Simulation summary

[r2SCAN] CaSiF6 in Fm-3m, No. 225: formation energy = -3.8 eV per atom [experimental value: CaSiF6 (tetragonal): formation enthalpy = -2824 kJ/mol (298.15 K)]
[r2SCAN] Li2LuAuCl6 in P-1, No. 2: net magnetic moment = 0.0 μB per atom
[r²SCAN+U] Ba3Fe3O6(BO3)2 in R-3m, No. 166: formation energy = -2.2 eV per atom
[rev-vdW-DF2] alpha-GeSe in Pnma, No. 62: formation energy = -0.2 eV per atom [experimental value: formation enthalpy = -50.3 kJ/mol, or -0.261 eV/atom (298.15 K, fluorine combustion calorimetry)]